Computed values

atomic H adsorbed on Si-terminated NbSi2(10-12) precovered with 7.8 F per nm², 1.53 nm² cell by RPBE//rev-vdW-DF2 (remark: the same calculation in rev-vdW-DF2 missed its lab check on clean surfaces; the surface itself rearranges; the layer has a lower arrangement that the search missed) => formation energy E_f with respect to gaseous H2 -0.10 eV, coverage-induced change in adsorption energy from the clean surface (positive if weaker) 0.21 eV
ScAl in Pm-3m, Be on Sc's site by optB86b-vdW on r2SCAN geometries (remark: not checked against measurements; may not be converged with the cell's size) => solution energy of Be relative to bulk Be and bulk Sc 1.65 eV
Rh2Si in Pnma, vacancy–C complex (Vac_Rh–C_i), Rh vacancy at Wyckoff 4c, nearest Si neighbor at 2.39 Å by RPBE + defect scattering theory (remark: not checked against measurements) => orientationally averaged specific residual resistivity (dilute limit) 63.8 μΩ cm per at.%
CuAl2 in I4/mcm, Ca on Cu's site, rich limits set by the pure elements or spontaneous vacancies, ignoring other compounds by RPBE on r2SCAN geometries (remark: not checked against measurements) => defect formation energy of dissolved Ca, Cu-rich chemical potentials, bulk Ca reference 2.76 eV, defect formation energy of dissolved Ca, Al-rich chemical potentials, bulk Ca reference 2.30 eV
amorphous oxide with a metal composition of In:Ga:Zn = 2:1:3, O atom (bonded to 1 In, 1 Ga and 2 Zn; 3.03 Å from the defect) at an O vacancy holding two H (charge 0; as two H on metals; the missing O was bonded to 2 In and 2 Zn; nearest metals In at 2.2 Å, In at 2.2 Å, Zn at 2.4 Å, Zn at 3.1 Å and Zn at 3.1 Å) by r2SCAN (remark: such values missed their lab check; a learned potential made the glass) => ¹⁷O quadrupolar coupling constant C_Q 2.22 MHz, η (EFG) 0.61
amorphous oxide with a metal composition of In:Ga:Zn = 1:3:2, H atom (neighbours Ga at 1.60 Å (which has 3 O), Zn at 1.82 Å (3 O); nearest O at 2.54 and 2.64 Å) at an O vacancy with one H 2.2 Å away (charge -1; as H on metal; the missing O was bonded to 3 Ga; the metals nearest to the vacant site are Ga at 1.6 Å, Ga at 1.6 Å, Ga at 2.5 Å, Ga at 3.2 Å and Ga at 3.3 Å) by r2SCAN (remark: such values missed their lab check, which had only other elements; a learned potential made the glass; metals trap two of the electrons, and in HSE06 such forms are almost never as stable as charge +1) => ²H NMR quadrupolar coupling parameter C_Q 0.072 MHz, η (EFG) 0.32
beta-Si3N4 in P63/m, Mg on Si's site next to Si on N's site, charge +1, on the N site with 3 Si at 1.73 Å by r2SCAN => mean Bader charge on 2 N atoms at 3.1 Å from the defect centre -2.31 e, mean Bader charge on 2 Si atoms at 3.3 Å from the defect centre 3.08 e, mean Bader charge on 2 N atoms at 3.4 Å from the defect centre -2.30 e, Bader effective charge of an individual N atom at a distance of 3.5 Å from the defect center -2.31 e, mean Bader charge on 2 N atoms at 4.1 Å from the defect centre -2.31 e, Bader effective charge of an individual N atom at a distance of 4.3 Å from the defect center -2.31 e
reaction Sc(Me-amd)Cp2* → ScCp2* + Me-amd* on Al/Sc-terminated Al3Sc(111) precovered with 10.3 Sc per nm², 2.03 nm² cell, Me-amd: N,N'-dimethylacetamidinate by rev-vdW-DF2 (remark: this method missed its lab check on clean surfaces' barriers; the program warned about an electronic state; an adsorbate's ring lies on the surface, and has nearly left its metal; an adsorbed state may be short-lived; it may split as it lands; the barrier may be far too high, as the path may not begin at the reactant's lowest pose) => E_TS − E_IS, with the adsorbed reactant as initial state 1.12 eV